Au_3 on TiN(111):NH, with NH in all sites of the next N layer, most stable cluster geometry obtained, surface reaction not included by r2SCAN+rVV10 (remark: this method missed its lab check; an idealized termination) → energy gain per atom on clustering of isolated adatoms (positive if clustering is favorable) 0.59 eV, E$_{detach}$ (one atom to an isolated adatom) 1.12 eV, formation energy per metal atom (reference: bulk metal) 1.52 eV, cluster binding energy per atom with respect to atoms in vacuum (> 0 if bound) 2.30 eV
Ni2Si [Pnma], randomly placed Ni vacancies, 12.0 per 100 lattice sites, or 18% of the Ni sites, atoms at rest, averaged over directions by PBEsol + Kubo-Greenwood (remark: not checked against measurements) → residual resistivity ρ$_0$ 79.0 μΩ cm, concentration-normalised residual resistivity of the defects 6.6 μΩ cm per % of sites
amorphous Si3N4 with 4.3 NH2 and 4.3 NH per nm², reaction N-H* + HfI4 → N-HfI3* + HI at a full inhibitor layer of butanal (bound by butanal → C4H8O*; 0.9 per nm²), 1.16 nm² cell, gas at 10 Pa by transition-state theory on HSE06-D3(BJ)//r2SCAN+rVV10 (remark: not checked against measurements; its edge-sharing tetrahedra may be unusually reactive; one patch of a glass that a learned potential made; the slab has a lower form; with estimated vibrations) → Arrhenius activation energy referenced to the adsorbed state at 250 °C 0.53 eV, log10 of the forward rate constant from the adsorbed state (s⁻¹) at 250 °C 8.0, log10 of the fraction of impinging molecules that react at 250 °C 0.0
monoclinic (P21/c) ZrO2 with Ti on 6.25% of the cation sites, stress-free, one quasi-random Zr30Ti2O64 cell by HSE06 on r2SCAN+rVV10 geometries (remark: not checked against measurements) → computed energy band gap (counting any defect levels) 4.7 eV